DFT results

Formula  Space group  Theory  Volume [Å³/atom]
hexagonal ordered Co₂Si₀.₅Ge₀.₅  P6̄m2, #187  GGA-PBEsol  11